| Compound | Symmetry | Case | Method | Typical distance from O to the nearest O [Å] | Typical distance from O to the nearest Zr [Å] | Typical distance from O to the nearest Si [Å] | Typical distance from Zr to the nearest Zr [Å] | Typical distance from Zr to the nearest Si [Å] | Typical distance from Si to the nearest Si [Å] |
|---|---|---|---|---|---|---|---|---|---|
| ZrSi2 | Cmcm | randomly placed interstitial O atoms, 5.9 per 100 lattice sites | DFT (PBEsol) | 3.76 | 2.11 | 1.66 | 3.60 | 2.69 | 2.41 |